DFT results

With DFT (PBEsol), we obtain for barium strontium chloride (BaSrCl$_4$) (P4/mmm) a volumetric mass density of 3.442 g/cm³, a mean nearest-neighbour (NN) spacing of 3.036 angstrom, an average distance between Sr and its 8 nearest neighbours of 3.023 angstrom and an average distance between Ba and its 8 nearest neighbours of 3.104 angstrom.